surface-bound CH$_3$C on silicon-terminated NiSi$_2$(111)
functional: rev-vdW-DF2
Bader net charge Q$_{ads}$: -1.37 e
ΔWF on adsorption, 1.15 nm² per adsorbate: -0.15 eV
top harmonic vibrational frequency of the adsorbed species: 2971 cm-1

the aqueous oxidation of the Ge-Si bond of GeH2(SiH3)-SiH3 (a cluster model of SiGe) by Cl2, 3 further explicit waters, etchant at 1 mol/L, one-step oxidation
functional: PBE0-D3(BJ)/SMD//B3LYP-D4
remark: this method missed its lab check; ωB97M-V's barriers for Ge and SiGe are far above those from measured etch rates
activation free energy at 25 °C (largest rise from the reactants or any earlier minimum): 80.1 kJ mol⁻¹
log10 of the pseudo-first-order Eyring rate constant per bond in s⁻¹ at 25 °C and 1 mol/L etchant: -1.2

gas-phase ion-pair formation e⁻ + GaMe(OiPr) → GaMe⁺ + OiPr⁻ + e⁻
functional: B2GP-PLYP-D3(BJ)//ωB97X-D3(BJ)
remark: not checked against measurements
E$_{th}$ (thermochemical, 0 K): 8.45 eV

amorphous SiO2 with 4.1 OH per nm², reaction O-H* + HfCp(OMe)3 → O-Hf(C5H5)(OMe)2* + MeOH (HfCp(OMe)3 = (cyclopentadienyl)trimethoxohafnium) at a full inhibitor layer of (dimethylamino)trimethylsilane (bound by SiMe3(NMe2) + H* → SiC3H9* + C2H7N; 2.8 per nm²), 1.45 nm² cell, gas at 10 Pa
functional: transition-state theory on r2SCAN+rVV10
remark: not checked against measurements; one patch of a glass that a learned potential made; the slab has a lower form; with estimated vibrations
log10 of the site-normalized net reaction rate in s⁻¹ at 150 °C, with competing channels neglected: -14.5
log10 of the site-normalized net reaction rate in s⁻¹ at 250 °C, with competing channels neglected: -13.1
log10 of the site-normalized net reaction rate in s⁻¹ at 350 °C, with competing channels neglected: -12.2

gas-phase DEA reaction MoF$_2$Cl$_4$ + e⁻ → MoFCl$_4$ + F⁻
functional: PBE0-D3(BJ)//ωB97X-D3(BJ)
remark: not checked against measurements
E$_{th}$ (thermochemical, 0 K): -0.41 eV

H interstitial in amorphous In-Ga-O (In:Ga = 1:1), defect charge -1, H bridging two Ga at 1.55 and 1.73 Å, H to nearest O 2.28 Å
functional: DFT (r2SCAN)
remark: a learned potential made the glass; this method's wavenumbers just missed their lab check
largest harmonic wavenumber of the hydrogen vibrations: 2140 cm-1
H Bader charge: -0.44 e

hydrogenated amorphous silicon, with 10% H (modelled as H12Si108), one CO2 molecule
functional: transition-state theory on PBE0-D3(BJ) on r2SCAN+rVV10 geometries
remark: not checked against measurements; a learned potential made the glass; for the intact gas, which may also react with the glass; may be too low, as a cell with no path isn't counted; uncertain by an order of magnitude or more; a real film may be far more permeable
log10 of the permeability in mol/(m s Pa) (dilute gas, 25 °C, median from one cell): -39.5
log10 of the permeability in mol/(m s Pa) (dilute gas, 200 °C, median from one cell): -30.8
log10 of the permeability in mol/(m s Pa) (dilute gas, 400 °C, median from one cell): -26.3

CH$_2$C(O)CHC(C)O* on Ru(0001)
functional: RPBE//rev-vdW-DF2
remark: the same calculation in rev-vdW-DF2 missed its lab check
formation energy referenced to gas-phase CH$_4$, H$_2$O and H$_2$: 7.66 eV

cluster of 2 Ag atoms on a WSe$_2$ monolayer, most favorable lying-down configuration
functional: r2SCAN+rVV10
shortest Ag-Ag distance in the cluster: 2.58 Å
shortest bond length to surface Se: 2.83 Å
q$_B$(cluster): 0.14 e
Hirshfeld-partitioned net spin moment on the supported cluster: 0.0 Bohr magnetons
cluster–substrate binding energy excluding the relaxation of the detached cluster (positive = bound): 0.84 eV

Si0.5Ge0.5(100)-(2×1), with one F on each dimer atom, etch step (*Ge)SiF3 + HF(g) → *GeH + SiF4(g) (HF breaking the last Si-Ge back bond; once the site has reacted with 2 F2), at a site where one Si atom starts bonded to F at 1.56, F at 1.59, F at 1.59, Ge at 2.36 Å, 1.22 nm² cell
functional: RPBE//r2SCAN+rVV10
remark: not checked against measurements; one random arrangement of the alloy; other bonds change too
net reaction energy including product desorption, relative to the separated reactants: -1.69 eV
final-state energy before desorption, relative to the separated reactants: -1.39 eV
reaction energy of the product desorption step: -0.31 eV

antipolar orthorhombic (Pbca) Hf0.5Zr0.5O2, clamped to the polar phase's (001) plane at +2% biaxial strain, in its own lowest orientation, one quasi-random Hf16Zr16O64 cell
functional: DFT (r2SCAN)
remark: not checked against measurements
total energy relative to the ferroelectric orthorhombic (Pca2_1) film: -16.4 meV per formula unit

wurtzite GaN (P63mc), P on Ga's site, charge +2, C3v symmetry, local vibrational mode: the 5th highest of 5, in a phonon gap
functional: DFT (r2SCAN)
remark: its lab check passed, but had no case like this
harmonic frequency ω: 362 cm-1

antipolar orthorhombic HfO$_2$ (space group Pbca) in which yttrium and scandium substitute for 6.25% and 6.25% of the cations, respectively, and 3.12% of the oxygen sites are left empty to compensate, σ = 0, single SQS configuration, Hf$_{28}$Y$_2$Sc$_2$O$_{62}$
functional: HSE06 on r2SCAN+rVV10 geometries
remark: not checked against measurements
calculated bandgap energy (counting any defect levels): 5.60 eV

reaction SiH2SiH2* → 2 SiH2* on Si-terminated C49-TiSi2(021) (axes a < c < b)
functional: harmonic transition-state theory on optB88-vdW//rev-vdW-DF2
remark: the same calculation in rev-vdW-DF2 missed its lab check on barriers; the saddle has no imaginary mode on a rigid slab; an earlier saddle may be higher
200 °C forward rate constant, log10(k/s⁻¹): 4.8
300 °C forward rate constant, log10(k/s⁻¹): 6.2
400 °C forward rate constant, log10(k/s⁻¹): 7.3
base-10 logarithm of the per-site reverse rate constant in s⁻¹ at 300 °C and unit coverages: 10.7

cubic CoSi$_2$ (Fm$\bar{3}$m), Ni atom occupying a Si lattice site
functional: DFT (r2SCAN)
Ni Bader charge: 0.02 e
atomic magnetic moment of nickel: 0.0 Bohr magnetons
relaxation volume ΔV$_{rel}$: -0.3 Å³
shortest nickel-cobalt distance: 2.29 Å
shortest nickel-silicon distance: 2.66 Å

gas-phase dissociative electron attachment e⁻ + ZnMe(OCH2CF3) → Zn(OCH2CF3) + CH3⁻
functional: r2SCAN-D4//ωB97X-D3(BJ)
remark: not checked against measurements
E$_{th}$ (thermochemical, 0 K): 3.16 eV